Computed values

Task: estimate the r2SCAN result for Fe₃S (1 0 0) (I4̄) (top layer Fe, then S and Fe).
Answer: μ_loc (topmost Fe atoms) 3.00 μB

Q: What does r2SCAN give for the (011) surface of Sr2InIrO6 (P21/c) (ending in half a plane of In over O)?
A: The μ_loc (topmost Ir atoms) is 0.99 μB.

Q: What does r2SCAN give for Zr₂TiInN (1 1 0) (P4/mmm) (top layer half a layer of Zr, then TiInN)?
A: The μ_loc (topmost Ti atoms) is 0.46 μB.

Q: What does r2SCAN give for the (111) surface of C15 YFe2 (Fd-3m) (ending in half a plane of Fe over Y)?
A: The μ_loc (topmost Fe atoms) is 2.71 μB and the μ_loc (topmost Y atoms) is 0.39 μB.

Task: estimate the r2SCAN result for CeAu₄Si₂ (1 1 0) (Cmmm) (top layer half a layer of Ce, then Au).
Answer: μ_loc (topmost Ce atoms) 1.08 μB

Task: estimate the r2SCAN result for GdLuO₃ (1 0 0) (Pnma) (top layer 2 O, then GdO).
Answer: μ_loc (topmost Gd atoms) 6.81 μB

Task: estimate the r2SCAN result for the (0001) surface of chromium arsenide (CrAs) (P6₃/mmc) (top layer half a layer of As, then Cr).
Answer: μ_loc (topmost Cr atoms) 3.08 μB

Task: estimate the r2SCAN+U result for the (0 0 1) surface of serrabrancaite (MnPO₄·H₂O) (top layer half a layer of Mn, then O).
Answer: μ_loc (topmost Mn atoms) 3.20 μB

Task: estimate the r2SCAN result for SrRuF₆ (1 0 1̄) (P1̄) (top layer F, then F and F).
Answer: μ_loc (topmost Ru atoms) 1.13 μB

Q: What does r2SCAN give for Ca₂FePtO₆ (1 0 1̄) (P2₁/c) (top layer 2 O, then O)?
A: The μ_loc (topmost Fe atoms) is 2.81 μB.

Task: estimate the r2SCAN+U result for Mg₂Co₃O₈ (0 1 1) (P1̄) (top layer O, then O and MgCo).
Answer: μ_loc (topmost Co atoms) 0.55 μB

Task: estimate the r2SCAN result for Y₃MnAlS₇ (123̄0) (P6₃) (top layer 2 S, then S).
Answer: μ_loc (topmost Mn atoms) 4.08 μB

Task: estimate the r2SCAN+U result for SrV(PO₄)₂ (1 1 1̄) (C2/m) (top layer O, then half a layer of Sr and PO).
Answer: μ_loc (topmost V atoms) 0.78 μB

Q: What does r2SCAN give for the (010) surface of HoCrB4 (Pbam) (ending in 2 B over Ho) (remark: 4f moments left out)?
A: The μ_loc (topmost Cr atoms) is 1.38 μB.

Q: What does r2SCAN give for Ag₂CrO₂ (101̄0) (P3̄m1) (top layer AgO, then Cr)?
A: The μ_loc (topmost Cr atoms) is 2.17 μB.

Q: What does r2SCAN+U give for NaVSi₂O₆ (1 1 1̄) (C2/c) (top layer NaO, then Si)?
A: The μ_loc (topmost V atoms) is 1.49 μB.